r²SCAN predicts that the 193Ir Mössbauer parameters of hafnium iridium nitride Hf₃IrN in Cmcm, No. 63 has a Mössbauer quadrupole splitting of iridium of 6.56 mm/s, a main component Vzz of the EFG tensor at Ir of 40.8 ×10²¹ V/m² and an asymmetry parameter η of the Ir EFG tensor of 0.52. r2SCAN with HSE06 band edges predicts that Fe on Al's site in Sr6Al7O16F in I-42d (site 16e at 0.02 0.73 0.39, in the growth that favours it most) has a ΔHf (EF = E_VBM + Eg/2) of 0.55 eV.